Calculated properties

| Crystal | Symmetry | Method | Result |
|---|---|---|---|
| Ca₆Cu₂Au | Immm | r²SCAN | DOS at EF 0.80 per eV per atom |
| Cu6InGe | P-6m2 | r²SCAN | resistivity × MFP, worst axis 9.49 ×10⁻¹⁶ Ω m² |
| La₄As₂S₉ | Pbcn | r2SCAN+rVV10 | arsenic electric field gradient (Vzz) -17.1 ×10²¹ V/m²; arsenic electric field gradient (EFG) asymmetry parameter 0.02; magnitude of CQ(As) 129 MHz; highest As NQR frequency 64.3 MHz |
| CaAlPO | Pmc21 | r²SCAN | magnitude of CQ(Al) 6.12 MHz; highest Al NQR frequency 1.83 MHz; phosphorus electric field gradient (Vzz) -3.78 ×10²¹ V/m²; phosphorus electric field gradient (EFG) asymmetry parameter 0.96; oxygen electric field gradient (Vzz) 4.09 ×10²¹ V/m²; oxygen electric field gradient (EFG) asymmetry parameter 0.78 |
| BaIn₂Bi | Cmcm | r2SCAN+rVV10 | ε2 at 3 eV excluding the intraband (Drude) term 12; ε2 at 5 eV excluding the intraband (Drude) term 5.2 |
| Sc₂RuZn₄ | P4/nmm | r²SCAN | ε2 at 0.5 eV excluding the intraband (Drude) term 12; ε2 at 0.75 eV excluding the intraband (Drude) term 25; ε2 at 1 eV excluding the intraband (Drude) term 31; ε2 at 1.25 eV excluding the intraband (Drude) term 41; ε2 at 1.5 eV excluding the intraband (Drude) term 35; ε2 at 2 eV excluding the intraband (Drude) term 23 |
| Rb₃AgPu₂Se₆ | C2/m | r2SCAN+rVV10 | Bader partial charge averaged over Rb sites 0.78 e; Bader partial charge averaged over Ag sites 0.44 e; Bader partial charge averaged over Pu sites 1.85 e; Bader partial charge averaged over Se sites -1.08 e |
| TaAu₅ | P6̄2m | r²SCAN | E_f 0.0 eV atom⁻¹ |